Calculated properties

We ran r²SCAN on monoclinic LaNi3AuGa (space group P2/m, no. 10) and found that its formation energy is -0.47 eV/atom. When tetragonal HfNbCu2Si4 (space group P4mm, no. 99) is calculated with r²SCAN, the formation energy is -0.47 eV/atom.